DFT results

- 4H-SiC in P6₃mc, substitutional Co impurity at the Si site, energetically preferred configuration in each charge state: r2SCAN (remark: the spin is unsure; not checked against measurements) defect relaxation volume in charge state -1 at EF = E_VBM 3.4 Å^3, relaxation volume of the defect with charge -1, electron chemical potential at the CBM 3.1 Å^3, dΔE_f/dε for (001) in-plane biaxial strain (positive in tension), q = -1, εF = 0 at the VBM -54 meV/%, strain derivative of the defect formation energy for uniaxial stress along [100] (tensile strain positive), charge state -1, EF at the VBM, minimum over defect orientations -28 meV/%, upper limit over orientations of the formation energy vs. tensile strain slope, uniaxial stress along [100], charge -1, Fermi energy at the valence band edge -9 meV/%
- B3 AlAs, interstitial Li atom, in the lowest-energy configuration along its migration path: PBEsol (remark: not checked against measurements) defect relaxation volume in charge state +1 at EF = E_VBM 7.0 Å^3, relaxation volume of the defect with charge +1, electron chemical potential at the CBM 3.2 Å^3
- Al3Sc in Pm-3m, Si on Sc's site at the antiphase boundary on (111), with a shift of 1/2[1-10]: r2SCAN (VASP) relaxation volume Ω_rel in the bulk-like region distant from the fault -1.4 Å^3
- wurtzite AlN in P6₃mc, substitutional Mo impurity at the Al site, energetically preferred configuration in each charge state: HSE06 (remark: not checked against measurements) defect relaxation volume in charge state +1 at EF = E_VBM 5.1 Å^3, relaxation volume of the defect with charge +1, electron chemical potential at the CBM 12.1 Å^3, dΔE_f/dε for (001) in-plane biaxial strain (positive in tension), q = +1, εF = 0 at the VBM -70 meV/%, dE_f/dε (uniaxial stress ∥ [100], tensile ε > 0, q = +1, EF = E_VBM) -25 meV/%
- diamond cubic Si in Fd3̄m, substitutional Cl impurity, energetically preferred configuration in each charge state: DD-r2SCAN defect relaxation volume in charge state +2 at EF = E_VBM 11.2 Å^3, relaxation volume of the defect with charge +2, electron chemical potential at the CBM 5.8 Å^3, minimum dE_f/dε over defect orientations for biaxial tensile strain in the (001) plane, q = +2, EF at the VBM -102 meV/%, (dE_f/dε_∥)_max over orientations, (001) biaxial strain, tension positive, q = +2, EF = E_VBM -59 meV/%, strain derivative of the defect formation energy for uniaxial stress along [110] (tensile strain positive), charge state +2, EF at the VBM, minimum over defect orientations -48 meV/%, upper limit over orientations of the formation energy vs. tensile strain slope, uniaxial stress along [110], charge +2, Fermi energy at the valence band edge -9 meV/%
- HfZrO₄ in Pc, interstitial Ga atom, chemically ordered alloy, most stable configuration on the diffusion path: HSE06 (remark: a rival form or path lies close; not checked against measurements) defect relaxation volume in charge state +3 at EF = E_VBM 20.0 Å^3, relaxation volume of the defect with charge +3, electron chemical potential at the CBM 25.2 Å^3
- beta-Si₃N₄, Si-on-N antisite, energetically preferred configuration in each charge state: HSE06 (remark: not checked against measurements) defect relaxation volume in charge state -1 at EF = E_VBM 11.9 Å^3, relaxation volume of the defect with charge -1, electron chemical potential at the CBM 9.6 Å^3, dΔE_f/dε for (001) in-plane biaxial strain (positive in tension), q = -1, εF = 0 at the VBM -248 meV/%, strain derivative of the defect formation energy for uniaxial stress along [100] (tensile strain positive), charge state -1, EF at the VBM, minimum over defect orientations -219 meV/%, upper limit over orientations of the formation energy vs. tensile strain slope, uniaxial stress along [100], charge -1, Fermi energy at the valence band edge 109 meV/%
- wurtzite GaN in P63mc, interstitial Co, in its lowest form at each charge: r2SCAN (remark: not checked against measurements) defect relaxation volume in charge state +2 at EF = E_VBM 12.0 Å^3, relaxation volume of the defect with charge +2, electron chemical potential at the CBM 23.4 Å^3, dΔE_f/dε for (001) in-plane biaxial strain (positive in tension), q = +2, εF = 0 at the VBM -303 meV/%, dE_f/dε (uniaxial stress ∥ [100], tensile ε > 0, q = +2, EF = E_VBM) -102 meV/%
- argutite (GeO₂), interstitial Si atom, in the lowest-energy configuration along its migration path: PBEsol (remark: not checked against measurements) defect relaxation volume in charge state +4 at EF = E_VBM 20.9 Å^3, relaxation volume of the defect with charge +4, electron chemical potential at the CBM 53.9 Å^3
- VSi₂ in P6₂22, substitutional Ni impurity at the Si site: r2SCAN Ω_rel (supercell size: 243 sites) 0.0 Å^3, nearest defect atom–Si distance 2.37 Å, QTAIM charge of the Ni defect atom -0.52 e
- cubic GaAs, substitutional Sn impurity at the As site, energetically preferred configuration in each charge state: DD-r2SCAN relaxation volume ΔV_rel of the 0 charge state 12.7 Å^3, rate of change of formation energy with (001) in-plane biaxial tensile strain at charge 0 -68 meV/%, minimum ∂E_form/∂ε over orientations, uniaxial tension along [110] with lateral relaxation, charge state 0 -54 meV/%, dE_f/dε for uniaxial stress ∥ [110] (ε > 0 in tension, q = 0, max. over orientations) -13 meV/%
- c-BN, substitutional Si impurity at the B site, energetically preferred configuration in each charge state: HSE06 (remark: not checked against measurements) defect relaxation volume in charge state +1 at EF = E_VBM 6.8 Å^3, relaxation volume of the defect with charge +1, electron chemical potential at the CBM 7.3 Å^3, dΔE_f/dε for (001) in-plane biaxial strain (positive in tension), q = +1, εF = 0 at the VBM -266 meV/%, dE_f/dε (uniaxial stress ∥ [110], tensile ε > 0, q = +1, EF = E_VBM) -134 meV/%
- β-Ga₂O₃, complex formed by an interstitial H atom and an interstitial H atom, energetically preferred configuration in each charge state: HSE06 (remark: the pair may not be bound; not checked against measurements) defect relaxation volume in charge state +2 at EF = E_VBM 6.3 Å^3, relaxation volume of the defect with charge +2, electron chemical potential at the CBM 21.1 Å^3, dΔE_f/dε for (001) in-plane biaxial strain (positive in tension), q = +2, εF = 0 at the VBM -83 meV/%, dE_f/dε (uniaxial stress ∥ [100], tensile ε > 0, q = +2, EF = E_VBM) -37 meV/%
- W2C in P-31m, interstitial H, another low site, H next to 6 W and 2 C, 2.10 Å from the nearest ideal W site: r2SCAN (remark: rough, from a coarse k-mesh) trace of the relaxation volume tensor 1.1 Å^3
- A-type La₂O₃, complex formed by an O interstitial and an O interstitial, energetically preferred configuration in each charge state: HSE06 (remark: not checked against measurements) defect relaxation volume in charge state -2 at EF = E_VBM 24.5 Å^3, relaxation volume of the defect with charge -2, electron chemical potential at the CBM 22.8 Å^3, dΔE_f/dε for (001) in-plane biaxial strain (positive in tension), q = -2, εF = 0 at the VBM -273 meV/%, strain derivative of the defect formation energy for uniaxial stress along [100] (tensile strain positive), charge state -2, EF at the VBM, minimum over defect orientations -62 meV/%, upper limit over orientations of the formation energy vs. tensile strain slope, uniaxial stress along [100], charge -2, Fermi energy at the valence band edge -34 meV/%
- rock-salt TaC in Fm-3m, interstitial H, in the lowest form on its migration path: PBEsol (remark: not checked against measurements) trace of the relaxation volume tensor 3.0 Å^3